gaseous YCl, name: yttrium monochloride; ωB97M-V//ωB97X-D3(BJ); Y 5s component of the MO emptied upon vertical ionization 84 %; Y 4d component of the MO emptied upon vertical ionization 9 %; portion of the vertically ionised orbital falling outside the shells occupied in the free atoms 7 %; RMS radius of the orbital vacated by vertical ionization 2.1 Å
reaction of adsorbed AlCl with adsorbed H to give adsorbed Al and adsorbed HCl on the Al/Co-terminated (110) surface of CoAl; r²SCAN+rVV10//rev-vdW-DF2 (remark: this method puts whole depositions too far uphill; the slab's lower magnetic state isn't used); reaction energy with each species adsorbed separately 2.82 eV
4H-SiC (space group P6_3mc, No. 186), (C(i) + B(C)) complex, 4H polytype, charge 0, spin 1/2, on the quasi-cubic site of C, about Cs symmetry, nucleus: C with 4 Si at 1.88 to 1.91 Å, 2.99 Å from the atom with the most spin; r²SCAN on HSE06 geometries (remark: this charge is never the stable one; in a test radical the isotropic part was over 25% off the all-electron value); A_iso(¹³C) 13.2 MHz; dipolar part of the ¹³C hyperfine interaction, (A∥ − A_iso)/2 1.09 MHz
α-quartz SiO2 (space group P3_221, No. 154), C(i), charge +2, atom: Si with 3 O at 1.56 to 1.78 Å, 1 C at 1.88 Å and 1 Si at 2.46 Å, part of the defect; HSE06 ΔSCF on r²SCAN geometries (remark: such values missed their lab check; metastable, as the same atoms form a lower defect; the frozen core may make Si's shifts 10 to 20% too large); Si 2p core-electron binding energy shift (ΔCEBE) relative to the pristine lattice 2.85 eV
amorphous InGaZnO4 (cooled at 270 K/ps), O atom (bonded to 2 In and 2 Zn at 1.87 to 2.22 Å), defect-free, quenched sample 3; DFT-r2SCAN (remark: such values missed their lab check; a learned potential made the glass); ¹⁷O C_Q -1.80 MHz; ηQ 0.43
SiH2(NEt2)2 adsorbed on bare C54-TiSi2(001), non-dissociative adsorption, θ = 0.64 nm⁻²; rev-vdW-DF2 (remark: partly dissociated, with a bond stretched by over 18%; the thin slab distorts; the surface is metastable, as it has a lower form); shortest bond from adsorbate N to surface Ti 2.19 Å
gas-phase ion-pair formation e⁻ + InCl(NMe3) → In(NMe3)⁺ + Cl⁻ + e⁻; ωB97M-V//ωB97X-D3(BJ) (remark: not checked against measurements); thermochemical threshold Eth(0 K) 5.78 eV
fragmentation of gaseous CH2FCl⁺ to CH2Cl⁺ and a neutral F atom; ωB97M-V//ωB97X-D3(BJ) (remark: not checked against measurements); fragmentation energy at 0 K 1.88 eV
Mo(C6H6)2 adsorbed on amorphous Si3N4 with 4.3 NH2 and 4.3 NH per nm², non-dissociative adsorption, θ = 0.86 nm⁻²; RPBE-D3//r²SCAN+rVV10 (remark: not checked against measurements; one small patch, and a learned potential made the glass; the surface is metastable, as it has a lower form); adsorption energy (negative if bound) -0.86 eV
an intermediate of the gas-phase ligand exchange NbBr5 + Al(CH3)2Cl → NbBr4Cl + Al(CH3)2Br, singlet, with both the old and the new bonds; ωB97X-D3(BJ); d(Al–Br) for the bond formed by the reaction 2.45 Å; MBO of the Al–Br bond that forms in the reaction 0.55
gaseous MoO2Cl2(NMe3)⁻, doublet, anion of: dichlorodioxo(trimethylamine)molybdenum; ωB97X-D3(BJ); Hirshfeld atomic charge of Mo 0.65 e; net charge on each O atom from Hirshfeld population analysis -0.46 e; lowest Cl Hirshfeld atomic charge -0.41 e; maximum Hirshfeld partial charge among the Cl atoms -0.35 e; Hirshfeld charge on the trimethylamine ligand 0.02 e; Hirshfeld atomic spin population of molybdenum 0.75
Ce-doped brookite TiO2 (4 Ce on Ti sites per 8 f.u.), one SQS supercell, lattice and ions fully relaxed; DFT (LDA) (remark: the same calculation in r2SCAN+rVV10 missed its lab check; the rutile cell is partly reconstructed; the brookite cell is partly reconstructed; these methods wrongly put other TiO2 phases below rutile; the brookite cell's phonons weren't tested); ΔE vs. rutile -100.0 meV per formula unit
ZnO, K(i), in the lowest-lying minimum on its diffusion path; DFT-PBEsol (remark: a rival form or path lies close; not checked against measurements); lowest eigenvalue of the elastic dipole tensor in charge state +1, with the Fermi level at the VBM (positive for lattice expansion) 15.5 eV; elastic dipole P_mid (intermediate eigenvalue, positive for outward expansion of the crystal), charge +1, EF = VBM 17.0 eV; P1 in the +1 charge state for EF = Ev (elastic dipole principal values ordered P1 ≥ P2 ≥ P3, positive for dilatation of the crystal) 23.1 eV
a-Al2O3 with a surface OH coverage of 7.2 per nm², reaction MoCl5 → MoCl4* + Cl* at a full inhibitor layer of acetic acid (bound by AcOH + OH* → C2H3O2* + H2O; 5.4 per nm²), less one molecule per cell,, in-plane cell area 1.11 nm², pressure of the gas 10 Pa; transition-state theory on rev-vdW-DF2//r²SCAN+rVV10 (remark: not checked against measurements; a structure isn't fully relaxed; from a constrained structure, not a true saddle; one patch of a glass that a learned potential made; the reference layer relaxed to a lower form; the slab has a lower form; with estimated vibrations); base-10 logarithm of the unimolecular rate constant from the adsorbed state in s⁻¹ at 400 °C -6.6
gaseous Al2Me6, name: trimethylaluminium dimer; binary-encounter-Bethe (BEB) theory on Hartree-Fock orbitals with an ωB97M-V threshold (remark: not checked against measurements); total electron-impact ionization cross section at 10 eV 0.122 Å²; total electron-impact ionization cross section at 12 eV 0.907 Å²; total electron-impact ionization cross section at 15 eV 3.09 Å²; total electron-impact ionization cross section at 20 eV 8.85 Å²; total electron-impact ionization cross section at 30 eV 16.7 Å²; total electron-impact ionization cross section at 50 eV 22.8 Å²
Co_3 on clean GaN(10-10), non-reacted adsorption configuration; rev-vdW-DF2 (remark: the same calculation in r2SCAN+rVV10 missed its lab check; a much lower form may have been missed); energy of the heaped or upright form less the flat-lying form 2.09 eV